Simulation summary

Compound; System; Functional; Remark; Vacuum-level difference ΔE_vac between the two sides (absolute value) [eV]
freestanding (111)-oriented cubic Fm-3m ZrO2 thin film with a thickness of 5 cation layers; H2O adsorbed on both faces, 2 per 45 Å² on each; PBEsol on r2SCAN+rVV10 geometries; "not checked against measurements; the film left that phase as it relaxed, and what it became depends on the search; sensitive to the arrangement of H"; 0.22
freestanding (100)-oriented HfO2 thin film 6 cation layers thick, cut from the ferroelectric orthorhombic Pca2_1 phase; P ∥ c, 1 H2O(ads) per face, 25 Å² cell; PBEsol on r2SCAN+rVV10 geometries; "not checked against measurements; sensitive to the arrangement of H"; 0.00
freestanding (110)-oriented Hf0.5Zr0.5O2 thin film 8 cation layers thick, cut from the ferroelectric orthorhombic Pca2_1 phase; polarization along the c axis, alternating Hf/Zr layers, coverage of 5 H2O per 37 Å² on each surface; r2SCAN on r2SCAN+rVV10 geometries; "not checked against measurements; some molecules are loosely bound and turn easily; sensitive to the arrangement of H"; 0.00